Simulation summary

bare CoSi2(111), ending in a Si-Co-Si trilayer, Zr atom (bonded to 3 N and C, and to 3 Co of the surface) of intact adsorbed ZrCp(NMe2)3, coverage 0.91 per nm²; r2SCAN+rVV10 (remark: partly dissociated, with a bond stretched by over 18%); minimum Zr–N bond length 2.25 Å; longest Zr–N bond length 2.32 Å; bonded Zr–C distance 2.47 Å; d_min(Zr_ads–Co_surf) 3.22 Å; max. Zr-Co bond length (adsorbate-substrate) 3.24 Å; height relative to the topmost heavy atom of the surface before adsorption 1.8 Å